Simulation summary

Compound  Symmetry  Functional  Result
PtBe5  F-43m, No. 216  r2SCAN + spin-orbit coupling  spin splitting ΔEVB 40 meV; spin-orbit-induced spin splitting in the conduction band 210 meV
Sc(BF4)3  P63/m, No. 176  r2SCAN + spin-orbit coupling  spin splitting ΔEVB 0.00 meV; linear-in-k valence-band spin-splitting parameter 0.00 eV Å; spin-orbit-induced spin splitting in the conduction band 0.00 meV; spin-splitting strength α in the conduction band 0.00 eV Å
Ca2BiO2(AsO4)  Cmc21, No. 36  r2SCAN + spin-orbit coupling  spin splitting ΔEVB 0.00 meV; spin-orbit-induced spin splitting in the conduction band 79 meV
HfP2S8  P-4n2  r2SCAN + spin-orbit coupling  spin splitting ΔEVB 1 meV; spin-orbit-induced spin splitting in the conduction band 8 meV
Ag2PdBr4  Cmce, No. 64  r2SCAN + spin-orbit coupling  spin splitting ΔEVB 0.00 meV; linear-in-k valence-band spin-splitting parameter 0.00 eV Å; spin-orbit-induced spin splitting in the conduction band 0.00 meV; spin-splitting strength α in the conduction band 0.00 eV Å
Bi2TeS5  Cmcm, No. 63  r2SCAN + spin-orbit coupling  spin splitting ΔEVB 0.00 meV; linear-in-k valence-band spin-splitting parameter 0.00 eV Å; spin-orbit-induced spin splitting in the conduction band 0.00 meV; spin-splitting strength α in the conduction band 0.00 eV Å
Na2PbO2  Pbcn  r2SCAN + spin-orbit coupling  spin splitting ΔEVB 0.00 meV; linear-in-k valence-band spin-splitting parameter 0.00 eV Å; spin-orbit-induced spin splitting in the conduction band 0.00 meV; spin-splitting strength α in the conduction band 0.00 eV Å
Fr2AcAgCl6  Fm-3m, No. 225  r2SCAN + spin-orbit coupling  spin splitting ΔEVB 0.00 meV; linear-in-k valence-band spin-splitting parameter 0.00 eV Å; spin-orbit-induced spin splitting in the conduction band 0.00 meV; spin-splitting strength α in the conduction band 0.00 eV Å
La3Si2O8F  C2/c  r2SCAN + spin-orbit coupling  spin splitting ΔEVB 0.00 meV; linear-in-k valence-band spin-splitting parameter 0.00 eV Å; spin-orbit-induced spin splitting in the conduction band 0.00 meV; spin-splitting strength α in the conduction band 0.00 eV Å
TlAcBi2O6  R3, No. 146  r2SCAN + spin-orbit coupling  spin splitting ΔEVB 61 meV; spin-orbit-induced spin splitting in the conduction band 200 meV
C20H24N2  P-1  r2SCAN + spin-orbit coupling  spin splitting ΔEVB 0.00 meV; linear-in-k valence-band spin-splitting parameter 0.00 eV Å; spin-orbit-induced spin splitting in the conduction band 0.00 meV; spin-splitting strength α in the conduction band 0.00 eV Å
Ba2CaGa2P4  C2/m  r2SCAN + spin-orbit coupling  spin splitting ΔEVB 0.00 meV; linear-in-k valence-band spin-splitting parameter 0.00 eV Å; spin-orbit-induced spin splitting in the conduction band 0.00 meV; spin-splitting strength α in the conduction band 0.00 eV Å
Ce2AsON  P3m1  r2SCAN + spin-orbit coupling  spin splitting ΔEVB 0.00 meV; spin-orbit-induced spin splitting in the conduction band 0.00 meV
Hg3AsI3  Pm, No. 6  r2SCAN + spin-orbit coupling  spin splitting ΔEVB 10 meV; linear-in-k valence-band spin-splitting parameter 0.95 eV Å; spin-orbit-induced spin splitting in the conduction band 11 meV; spin-splitting strength α in the conduction band 0.83 eV Å
CPO2NF2  I-4, No. 82  r2SCAN + spin-orbit coupling  spin splitting ΔEVB 0.00 meV; spin-orbit-induced spin splitting in the conduction band 0.00 meV
Rb3K3Se4S2  P-62m, No. 189  r2SCAN + spin-orbit coupling  spin splitting ΔEVB 0.00 meV; spin-orbit-induced spin splitting in the conduction band 0.00 meV